{"formula": "Ni8FeCr", "sg": "#83", "case": "1 + 1 superlattice", "xc": "SevenNet-l3i5 (machine-learned potential)", "G_Hill [GPa]": 80.01, "VRH Young's modulus [GPa]": 211.6, "polycrystalline Poisson's ratio ν (Hill average)": 0.322, "longitudinal sound speed in the polycrystalline material [km/s]": 5.895, "S-wave velocity of the polycrystalline material [km/s]": 3.019, "θ_D from elastic constants [K]": 453.8}
{"formula": "Ni4Co2MoMn", "sg": "#123", "case": "1 + 1 superlattice", "xc": "PET-OMat-S (machine-learned potential)", "G_Hill [GPa]": 102.0, "VRH Young's modulus [GPa]": 259.4, "second-order elastic constant C11 [GPa]": 281.3, "second-order elastic constant C12 [GPa]": 160.6, "second-order elastic constant C13 [GPa]": 135.6, "second-order elastic constant C33 [GPa]": 279.8}
{"formula": "AlFe3SiGe", "sg": "#123", "case": "1 + 1 superlattice", "xc": "PET-OMat-S (machine-learned potential)", "G_Hill [GPa]": 101.2, "VRH Young's modulus [GPa]": 259.0, "second-order elastic constant C11 [GPa]": 338.5, "second-order elastic constant C12 [GPa]": 130.8, "second-order elastic constant C13 [GPa]": 121.6, "second-order elastic constant C33 [GPa]": 338.8}
{"formula": "CoSmGe", "sg": "#129", "xc": "MACE-MPA-0 (machine-learned potential)", "G_Hill [GPa]": 43.04, "VRH Young's modulus [GPa]": 108.9, "second-order elastic constant C11 [GPa]": 154.3, "second-order elastic constant C12 [GPa]": 40.22, "second-order elastic constant C13 [GPa]": 56.14, "second-order elastic constant C33 [GPa]": 95.05}